Formula  Symmetry  Method  Average DOS within approximately ±0.4 eV of the Fermi level [states/eV per atom]  Alloy formation enthalpy from the Pmmm parent compounds TiWCoPt and TiWCoNi [meV per atom]
Co4 Ni1 Pt3 Ti4 W4  Immm, orthorhombic  r2SCAN meta-GGA  0.862  5.728